First-principles data

rev-vdW-DF2 predicts that a free-standing 2D crystal of monoclinic GeAs [C2/m] (2-layer slab) has a mean electron mass of 0.13 m_e. PBE+rVV10L predicts that a sheet of InAlSe2 (remark: doubtful) has a mean electron mass of 0.22 m_e. r2SCAN+D3(BJ) gives a free-standing 2D crystal of monoclinic ZnPS3 [C2/m] (2-layer slab) a mean electron mass of 0.28 m_e. r²SCAN gives trigonal Sc3In3Ga2BAl3N12 [P3] a mean electron mass of 0.25 m_e. GGA-PBE predicts that tetragonal Sr2HfTiO6 [I4/m] (remark: doubtful) has a mean electron mass of 0.82 m_e. PBE+D3(BJ) predicts that Cd2Bi2O4BrCl [Pm] has a mean electron mass of 0.59 m_e. DFT-LDA gives monoclinic In2ScGa3N6 [Cm] a mean electron mass of 0.17 m_e. DFT-LDA predicts that orthorhombic Sc4AlInN6 [Cmmm] (remark: doubtful: the gap is so narrow that the bands may be inverted) has a mean electron mass of 0.22 m_e. revPBE gives cubic Al4SbAs3 [P-43m] a mean electron mass of 0.14 m_e. PBE+D3(BJ) predicts that monoclinic BiSb5Te9 [Cm] (remark: doubtful: the gap is so narrow that the bands may be inverted) has a mean electron mass of 0.09 m_e. PBE+D3 gives trigonal ZnCd3Cl6Br2 [P3m1] a mean electron mass of 0.34 m_e. MS2 gives triclinic Ba2SeS3 [P1] (remark: doubtful) a mean electron mass of 0.32 m_e. rVV10 gives a free-standing 2D crystal of molybdomenite (PbSeO3) (1-layer) a mean electron mass of 0.92 m_e. rSCAN predicts that trigonal HgZnSeTe [P3m1] (remark: doubtful: the gap is so narrow that the bands may be inverted) has a mean electron mass of 0.04 m_e. BLYP+D3(BJ) gives Na3AuO [Pm-3m] a mean electron mass of 0.24 m_e. GGA-PBE predicts that rhombohedral ScInO3 [R3c] has a mean electron mass of 0.39 m_e.